Simulation summary

We ran HSE06+D3(BJ) on a nanosheet of HfTeHI (space group R3m) (number of layers: 1) and found that its calculated energy gap is 2.4 eV.
When LiAl₃In₂S₄Se₄ (space group P4̄) is calculated with MS2, the calculated energy gap is 2.2 eV.
We ran HSE06 on the MgScRhPd(110) surface (space group F4̄3m) (film 8.9 angstroms in thickness) and found that its calculated energy gap is 0.0 eV.
When InPbTe (space group C2/m) is calculated with r²SCAN, the calculated energy gap is 0.0 eV.
We ran HSE06 on Ba₄SbI₅ (space group C2/m) and found that its calculated energy gap is 2.1 eV.
We ran HSE06 on the CaLaSe₂(001) surface (space group I4₁/amd) (film 14.8 angstroms in thickness) and found that its calculated energy gap is 0.0 eV.
When the YSc₅S₆(010) surface (space group C2/m) (film 16.5 angstroms in thickness) is calculated with HSE06, the calculated energy gap is 0.0 eV.
When MgMnCu₂S₄ (space group I4̄2m) is calculated with r2SCAN+rVV10, the calculated energy gap is 0.0 eV.
We ran GW (G0W0@HSE06) on a nanosheet of ordered InTe₀.₅Se₀.₅ (space group P3̄m1) (2L) and found that its calculated energy gap is 2.1 eV.
We ran HSE06 on the Eu₂O₂S(101̄1) surface (space group P3̄m1) (film 5.9 angstroms in thickness) (remark: doubtful) and found that its calculated energy gap is 0.6 eV.
We ran HSE06+D3(BJ) on a nanosheet of V₂MoTe₆ (space group C2/m) (2L) and found that its calculated energy gap is 0.0 eV.
When a (10-11) film of AlP3 (about 10 Å thick, with In for the outermost Al) is calculated with BEEF-vdW, the calculated energy gap is 0.2 eV.
We ran HSE06 on K₃Na₃AsP₂H₃ (space group R3) and found that its calculated energy gap is 1.7 eV.
When Ti₂Co₃Si (space group P6₃/mmc) is calculated with HISS, the calculated energy gap is 0.0 eV.
When a (001) thin film of Ni₅GeAs₂ (slab thickness of about 11 Å, indexed in the ordered cell, As atoms nearest the surface replaced with Sb) is calculated with HSE06, the calculated energy gap is 0.0 eV.
We ran HSE06 on Nb₅VNi₂ (space group P4̄m2) and found that its calculated energy gap is 0.0 eV.